Q: What does HSE06 give for GeLu2MgO6 in R3, no. 146 (+1.2% biaxial strain parallel to (0001))?
A: The theoretical energy band gap is 5.83 eV.

Q: What does PBEsol give for Pd2PtTi in Cmcm, no. 63?
A: The bulk modulus B is 225 GPa.

Q: What does WC give for AsIn3N2 in I-4m2, no. 119?
A: The density of states within about 0.2 eV of the Fermi energy is 0.179 states/eV per atom.

Q: What does r2SCAN give for Ba2ZnH6 in P-3m1 (-1.2% biaxial strain in the (0001) plane)?
A: The theoretical energy band gap is 2.01 eV.